r2SCAN+rVV10 run on H-covered Co(0001) (1 ML, fcc sites), MoF6 adsorbed, 0.84 nm² cell (remark: crowded by its periodic images; the adsorbed molecule is an ion) finished: minimum F(molecule)–Co(surface) distance = 3.11 Å, Bader net charge of the adsorbate = -0.41 e